Simulation summary

bare (111)-oriented palladium surface, ordered monolayer of the phosphonic acid C12H27O3P (R-PO(OH)2 → RPO3H* + ½ H2, R = dodecyl), Γ = 5.09 molecules nm⁻², 1/cell by rev-vdW-DF2 (remark: this kind of calculation missed its lab check; r2SCAN+rVV10's magnetism here may be an artefact; such tilts were far too large) → tilt of the tails from the surface normal 32 degrees